First-principles data

We ran hybrid DFT (HSE06) on the (100) surface of InAlTe3 in P21/c (12.4 Å film) and found that its E_vac − E_CBM is 4.3 eV. When the (110) surface of Y8Zn2In in C2/m (14.4 Å film) is calculated with DFT-PBEsol, the vacuum work function is 3.0 eV. When a neutral native Ag interstitial (Ag_i) in potassium silver chloride (KAgCl3) in C2/c (calculated in a cell of 30 atoms) is calculated with DFT-PBEsol, the highest spin moment of any atom is 0.119 Bohr magnetons. When MnFeAu8Zn6 in I4/mmm is calculated with DFT (r2SCAN), the atomic volume is 16 Å³ per atom. When barium calcium germanide (BaCaGe) in Pnma is calculated with DFT (r2SCAN), the calculated max. energy gap near EF is 0.474 eV and the calculated gap between the highest occupied and lowest unoccupied levels is 0.474 eV. We ran optB86b-vdW on a freestanding sheet of Y2CI2 in P-3m1 (2L) and found that its E_vac − E_CBM is 4.8 eV. When a neutral vacant In site (Va_In) (next to 4 As) in AlInAsSb in Cm (calculated in a cell of 32 atoms) is calculated with DFT (r2SCAN), the average outward breathing displacement of the defect's nearest neighbours is -0.188 Å and the maximum change in position of a host atom is 0.253 Å. We ran rVV10 on the (1 0 0) facet of yttrium manganese boride (YMn2B2) in I4/mmm (slab thickness = 6.9 Å) and found that its vacuum work function is 4.1 eV. When MgZrPdCu in F-43m is calculated with DFT-PBEsol, the density of electronic states g(E) within roughly 0.2 eV on either side of the Fermi level is 0.800 states/eV per atom, the Fermi velocity averaged over the Fermi surface is 3.894 10⁵ m/s, the Voigt–Reuss–Hill shear modulus is 40.94 GPa, the Young's modulus (Voigt–Reuss–Hill average) is 110.5 GPa, the C11 is 159.7 GPa and the C12 is 104.0 GPa. When IrPTe(0 0 1) in P2_1/c (slab thickness = 6.0 Å) is calculated with hybrid DFT (HSE06), the vacuum work function is 4.8 eV. When barium bismuth oxide (BaBi2O4) in R-3m is calculated with SevenNet-0+D3(BJ) (machine-learned potential), the bulk elastic modulus is 47 GPa. When Mg substituting for Ni (Mg_Ni) in BaNiO3 (barium nickel trioxide) in P6_3mc (substituted fraction x = 1/6) is calculated with DSH (remark: doubtful: the cells may be in different spin or electronic states, so their differences needn't come from the stated change), the calculated max. energy gap near EF is 1.010 eV and the calculated gap between the highest occupied and lowest unoccupied levels is 1.010 eV. We ran r²SCAN+rVV10 on the (1 1 0) facet of ZrNi5Al4 intermetallic in P4/mmm (slab thickness = 6.1 Å) and found that its density of electronic states g(E) within roughly 0.2 eV on either side of the Fermi level is 0.533 states/eV per atom. We ran DFT-PBEsol on Se substituting for I (Se_I) (site 1 of 2) in cesium rubidium yttrium iodide (CsRb2YI6) in R3 (substituted fraction x = 1/18) and found that its calculated max. energy gap near EF is 1.989 eV and its calculated gap between the highest occupied and lowest unoccupied levels is 0.660 eV. We ran hybrid DFT (HSE06) on the (10-10) facet of titanium zinc telluride (Ti6ZnTe2) in P-62m (slab thickness = 6.1 Å) and found that its calculated Eg is 0.0 eV. When the (1 0 0) facet of ScRhPtSn intermetallic in I-4m2 (slab thickness = 4.2 Å) is calculated with DFT (LDA), the density of electronic states g(E) within roughly 0.2 eV on either side of the Fermi level is 0.492 states/eV per atom. We ran hybrid DFT (HSE06) on LaK2O6I in Fm-3m and found that its E_form is -1.7 eV per atom. When TaAl intermetallic in I4_1/amd is calculated with r²SCAN+SOC, the density of electronic states g(E) within roughly 0.2 eV on either side of the Fermi level is 0.525 states/eV per atom and the Fermi velocity averaged over the Fermi surface is 4.920 10⁵ m/s. We ran DFT-PBEsol on CsLiTeCl6 in P312 and found that its bulk elastic modulus is 13 GPa. When zinc copper aluminum oxide (ZnCuAl4O8) in F-43m is calculated with AM05 (remark: doubtful: it includes the strain energy of another functional's geometry), the E_mix (ref. ZnAl2O4 and CuAl2O4, both Fd-3m) is 2.380 meV/atom. When the (110) surface of Hf5MoRu4 in P4/mmm (9.1 Å film) is calculated with DFT (r2SCAN), the average nearest-neighbour interatomic distance is 2.728 Å, the slab thickness between the outermost nuclei is 6.969 Å and the shortest interatomic distance is 2.656 Å. We ran DFT-PBEsol on W substituting for Nb (next to 8 Nb) in Nb9Mo7 in Pm-3m (1 in 18) and found that its substitutional energy is 0.0 eV. When a (10-10) thin film of ScRuIn intermetallic (slab thickness of about 11 Å, surface indexed in the ordered cell) is calculated with hybrid DFT (HSE06), the calculated Eg is 0.0 eV. When SnGeBi2Se5(0 1 0) in Cm (slab thickness = 8.7 Å) is calculated with DFT (LDA) (remark: doubtful: it includes the strain energy of another functional's geometry), the surface energy per unit area is 0.3 J/m2.